Calculated properties

With r2SCAN (VASP, on a learned potential's structure), we obtain for Si hopping along Si⁰-Si³⁺-O at a rough Si(001)/SiO2 interface (entry 25: Si-Si 2.37 Å, Si-O-Si 141°) a defect formation energy E_form, taking the atom in crystalline silicon as the reference of 3.37 eV and a final-state energy relative to the initial state of the hop of 0.478 eV.